Simulation summary

RuVF6 [R-3] / r²SCAN+rVV10 / energy of formation: -2.58 eV per atom
orthorhombic Co₂AsO₆ [Pnnm] / r²SCAN+U / theoretical band gap: 0.00 eV
TlNiCl3 [P63/mmc] / HSE06 hybrid DFT / theoretical band gap: 4.21 eV
chalcopyrite copper aluminium diselenide / HSEsol / theoretical least direct gap: 2.29 eV / density: 4.85 g/cm³ / energy above competing phases: -79 meV/atom [observed: band gap 2.67 eV (chalcopyrite), density 4.7 g/cm³ (chalcopyrite)]
rhombohedral VB₃ [R3̄m] / DFT (PBE) / net moment: 0.00 μB per atom
monoclinic Ti₅Sn₂S₁₂ [P2/m] / DFT (PBEsol) / net moment: 0.00 μB per atom
rhombohedral NiIrZnAl [R3m] / r2SCAN meta-GGA / energy of formation: -0.58 eV per atom
cubic MgCoCr₄O₈ [F4̄3m] / r²SCAN+U / density: 4.79 g/cm³ / energy above competing phases: 1 meV/atom
orthorhombic lithium lutetium silicate [Pbcn] / an optimally tuned hybrid (PBE-based, with a spin-orbit correction) / theoretical excess of the least direct gap over the band gap, by the optimally tuned hybrid: 0.00 eV
tetragonal ScMn₃FeIr₅ [I4₁md] / r2SCAN meta-GGA / theoretical band gap: 0.00 eV
Li2GeC3Br4 [P-3m1] / r²SCAN+rVV10 / density: 3.37 g/cm³ / cohesive energy: 4.46 eV/atom / states at Fermi level: 0.006 per eV per atom
CsS [P-62m] / HSE06 hybrid DFT / theoretical band gap: 2.60 eV
tetragonal Yb₂VO₄ [I4₁/acd] / r²SCAN+U / energy of formation: -3.15 eV per atom
tetragonal SrCrF₄ [I4/mcm] / r²SCAN+U (remark: the magnetic order is undecided) / largest atomic moment: 3.07 μB / magnetisation: 0.53 T / lead of parallel spins over the best other order: 0.0 meV per magnetic atom
CsLiF2 [C2/c] / HSE06 hybrid DFT / theoretical band gap: 8.56 eV
monoclinic CsTaS₅ [P2₁] / r²SCAN+rVV10 / density: 4.09 g/cm³ / cohesive energy: 4.40 eV/atom
tetragonal Pb₂Fe₂O₅ [I4/mmm] / r²SCAN with spin-orbit coupling, self-consistent / self-consistent anisotropy constant K in r2SCAN: -1.85 MJ/m³ / self-consistent anisotropy energy per magnetic atom in r2SCAN: -0.893 meV
N3S4Br [P21/m] / r²SCAN+D4 / theoretical least direct gap: 1.59 eV
cubic Mg₂NiRu₃Sn₂ [F4̄3m] / r2SCAN meta-GGA / density: 8.84 g/cm³ / energy above competing phases: 0 meV/atom / cohesive energy: 4.37 eV/atom / states at Fermi level: 0.37 per eV per atom
cubic ZrNi₂Zn [Fm3̄m] / r2SCAN meta-GGA / density: 8.22 g/cm³ / cohesive energy: 4.51 eV/atom / states at Fermi level: 0.65 per eV per atom
rhombohedral Zr₄Ti₃Cu₆ [R3̄m] / r2SCAN meta-GGA / largest atomic moment: 0.65 μB / magnetisation: 0.00 T / size of the spin polarisation at Fermi level: 0.0 % / lead of parallel spins over the best other order: -35.9 meV per magnetic atom
tetragonal EuLuSb [I4/mmm] / r2SCAN meta-GGA / density: 8.21 g/cm³ / energy above competing phases: -1 meV/atom / cohesive energy: 4.00 eV/atom / states at Fermi level: 0.56 per eV per atom
BaEuTe2 [R-3m] / DFT (PBE) / theoretical band gap: 0.00 eV
hexagonal MnAlC₂ [P6₃/mmc] / r2SCAN meta-GGA / density: 5.11 g/cm³ / energy above competing phases: 460 meV/atom / cohesive energy: 5.21 eV/atom / states at Fermi level: 0.16 per eV per atom